First-principles data

Q: What does isotropic Eliashberg theory in PBEsol give for TaSiP [P4/nmm]?
A: The isotropic Eliashberg Tc is 0.0 K.